Simulation summary

According to hybrid DFT (HSE06), an As_2O≡Ga• centre near the interface of Al2O3 on cation-terminated In0.5Ga0.5As(001) (0.3 Å deep in In0.5Ga0.5As, measured from interface 2, its cation-terminated (001) bottom face adjoining Al2O3) (remark: one site in one model; one charge is only metastable; its depth differs with its charge; this method failed its lab check on Si and SiC) has a thermodynamic charge transition level ε(+1/-1) referenced to the In0.5Ga0.5As valence band maximum of 1.04 eV, a CTL (+1/-1) depth below the In0.5Ga0.5As CBM of -0.52 eV, a (+1/-1) charge transition level above the VBM of amorphous Al2O3 of 2.97 eV, an E_CBM(a-Al2O3) − ε(+1/-1) of 2.47 eV, a thermodynamic charge transition level ε(0/-1) referenced to the In0.5Ga0.5As valence band maximum of 0.91 eV and a CTL (0/-1) depth below the In0.5Ga0.5As CBM of -0.39 eV.